We ran MACE-MPA-0+D3(BJ) (machine-learned potential) on Ba3SSe2 (P-3m1) and found that its wavenumber of the lowest-lying optical phonon at the Brillouin zone centre (negative if imaginary) is 62.71 1/cm.
We ran rVV10 on SnSSe (P-3m1) and found that its wavenumber of the lowest-lying optical phonon at the Brillouin zone centre (negative if imaginary) is 27.26 1/cm.
We ran DFT-PBEsol on TiNbCN (P4/mmm, #123) (constrained to the ZrNbCN lattice) and found that its wavenumber of the lowest-lying optical phonon at the Brillouin zone centre (negative if imaginary) is 181.0 1/cm.
When intermetallic ScZrRh2 (Fm-3m, #225) is calculated with SevenNet-l3i5 (machine-learned potential), the wavenumber of the lowest-lying optical phonon at the Brillouin zone centre (negative if imaginary) is 46.27 1/cm.